Computed values

Q: What does HSE06 hybrid DFT give for a Si dangling bond (backed by three N) with P in place of the Si near the interface of SiO2 on Si3N4 (model 2) (depth in a-Si3N4 = 2.3 Å, relative to interface 1) (remark: one site in one model; its depth differs with its charge; this method missed its lab check)?
A: The P-31 Fermi contact hyperfine constant A_iso of the most spin-polarized atom, charge state -1 is 191.6 MHz.